* GePdY (No. 62): r²SCAN shear modulus G 53 GPa, elastic modulus (E) 138 GPa
* Be$_{4}$N$_{2}$O$_{3}$Si (No. 119): r²SCAN shear modulus G 174 GPa, elastic modulus (E) 416 GPa